Simulation summary

MgO (magnesia), Sc dopant on a Mg site (Sc_{Mg}), charge 0, spin 1/2, about D4h symmetry, nucleus: Mg with 6 O at 2.10 to 2.11 Å, 2.98 Å from the atom with the most spin, mean of 4 alike / PBEsol on HSE06 geometries (remark: not a gapped ground state in this method; the isotropic part lacks core polarization) / isotropic ²⁵Mg hyperfine coupling a: -4.37 MHz / axial ²⁵Mg hyperfine coupling b (A∥ = a + 2b): -0.13 MHz